Simulation summary

Task: estimate the r²SCAN result for Be<sub>15</sub>Sc<sub>2</sub>Si<sub>2</sub> (R-3m, No. 166).
Answer: shear modulus μ 130 GPa and tensile modulus 285 GPa

Task: estimate the r2SCAN+rVV10 result for the (10-10) surface of ordered CdSe<sub>0.8</sub>S<sub>0.2</sub> (P3m1, No. 156).
Answer: EA (semi-local DFT) 4.89 eV and semilocal ionization energy 6.01 eV

Q: What does r²SCAN give for the (112) surface of CuAu-I ordered In<sub>0.5</sub>Ga<sub>0.5</sub>As?
A: The ionisation energy is 5.11 eV.

Q: What does r²SCAN give for Mn<sub>4</sub>CrSi<sub>2</sub> (P4/nmm, No. 129)?
A: The density is 6.05 g cm⁻³, the E<sub>hull</sub> (compound itself excluded from the hull) is 69 meV atom⁻¹, the cohesive energy of the solid is 3.91 eV per atom and the D(E<sub>F</sub>) is 0.51 per eV per atom.